Calculated properties

crystal & symmetry & functional & double refraction & optical refractive index \\
\hline
NaZn2InTe4 & I-42m & HSEsol, of the electrons alone, at long wavelengths & 0.062 & 2.599 \\
Er3GaS6 & Cmc21 & r²SCAN, of the electrons alone, at long wavelengths & 0.059 & 2.454 \\